monoclinic K₂PbHfSe₄ (space group P2/m), Ta at the Hf position, 1 in 4 | PBEsol | calculated gap between filled and empty levels 0.056 eV
(110)-oriented tetragonal Mn₄CoAl₅ surface (space group P4/mmm), 3.9 Å film | r²SCAN | density of states within about 0.2 eV of the Fermi level 0.560 states/eV per atom | spin polarisation near the Fermi level -37.55 % | largest spin moment on one atom 3.898 μB
cubic perovskite praseodymium aluminate | PBEsol | density of states within about 0.4 eV of the Fermi level 1.116 states/eV per atom | spin polarisation near the Fermi level 100 % | largest spin moment on one atom 1.899 μB
(001)-oriented monoclinic Pt₂Ni₈Ga surface (space group C2/m), 10.9 Å film | HSE06 | density of states within about 0.2 eV of the Fermi level 0.292 states/eV per atom | spin polarisation near the Fermi level -17.37 % | largest spin moment on one atom 0.964 μB
(111)-oriented L12 TaRh₃ surface, 17.8 Å film | r²SCAN | work function 4.93 eV
Ir2SbAsS2 (space group P21) | LDA (remark: doubtful: it includes the strain energy of another functional's geometry) | energy of mixing from IrSbS and IrAsS in the P213 structure 32.36 meV/atom
monoclinic CsK₃NiO₄ (space group Cm) | HSE06 | largest spin moment on one atom 1.033 μB | energy of mixing from Cs4NiO4 and K4NiO4 in the C2/m structure 11.07 meV/atom
Al7P5As2 (space group Cm), Cd substituting for Al (site 6 of 7), 1 in 21 | r2SCAN+D3(BJ) | substitution energy 2.15 eV